DFT results

CH2C(CH)CH2* on O-precovered Ru(0001), 12.6 O nm⁻² (cell cross-section 1.59 nm^2) was studied in RPBE//rev-vdW-DF2 (remark: the same calculation in rev-vdW-DF2 missed its lab check on clean surfaces; the clean surface's cell may differ in width), where its weakening of adsorption relative to the clean surface (positive if weaker) equals 2.16 eV.
Ir(EtCp)(chd) adsorbed on Ir(111) precovered with 5.6 NH per nm² (1.61 nm² cell, chd: 1,3-cyclohexadiene) was studied in RPBE//rev-vdW-DF2 (remark: the same calculation in rev-vdW-DF2 missed its lab check on clean surfaces; the layer has a lower arrangement that the search missed; the search may have missed a lower arrangement of the layer; it binds differently on the clean surface), where its weakening of adsorption relative to the clean surface (positive if weaker) equals -0.24 eV.
Rh(CH2CHCH2)3 adsorbed on Rh(111) precovered with 12.7 H per nm² (1.57 nm² cell) was studied in rev-vdW-DF2 (remark: this method missed its lab check on clean surfaces; it may split as it lands), where its weakening of adsorption relative to the clean surface (positive if weaker) equals 0.19 eV.
Within rev-vdW-DF2, MoCl5* on O-precovered Mo(110), 10.7 O nm⁻² (cell cross-section 1.12 nm^2) (remark: this method missed its lab check on clean surfaces; the layer rearranges into a higher form than its reference, and a lower one may exist; it may split as it lands; an adsorbed state may be short-lived; the layer has a lower arrangement that the search missed) is found to have a weakening of adsorption relative to the clean surface (positive if weaker) of 3.61 eV.
Me-amd adsorbed on Al/Ni-terminated NiAl(110) precovered with 4.9 CN per nm² (1.64 nm² cell, Me-amd: N,N'-dimethylacetamidinate) was studied in RPBE//rev-vdW-DF2 (remark: the same calculation in rev-vdW-DF2 missed its lab check on clean surfaces; the clean surface's cell may differ in width), where its weakening of adsorption relative to the clean surface (positive if weaker) equals -0.22 eV.
SiH3SiH2 on Ni/Si-terminated NiSi(111) with preadsorbed acac (1.9 nm⁻²) (1.54 nm² cell, acac: acetylacetonate) was studied in RPBE//rev-vdW-DF2 (remark: the same calculation in rev-vdW-DF2 missed its lab check on clean surfaces; the clean surface's cell may differ in width), where its weakening of adsorption relative to the clean surface (positive if weaker) equals 0.41 eV.
Within optB88-vdW//rev-vdW-DF2, adsorbed TiBr4 on the silicon-terminated (111) surface of C54-phase TiSi2 already bearing 10.3 chlorine adatoms per square nanometer (cell cross-section 1.36 nm^2) (remark: the same calculation in rev-vdW-DF2 missed its lab check on clean surfaces; the surface itself rearranges; the layer rearranges into a lower form than its reference; it may split as it lands; an adsorbed state may be short-lived; the layer has a lower arrangement that the search missed; may include a further rebuilding of the surface; it binds differently on the clean surface) is found to have a weakening of adsorption relative to the clean surface (positive if weaker) of 0.42 eV.
Within r2SCAN+rVV10//rev-vdW-DF2, atomic Cu adsorbed on Al-terminated θ-CuAl2(001) precovered with 10.9 Al per nm² (1.46 nm² cell) (remark: the same calculation in rev-vdW-DF2 missed its lab check on clean surfaces; the surface itself rearranges) is found to have a weakening of adsorption relative to the clean surface (positive if weaker) of -0.96 eV.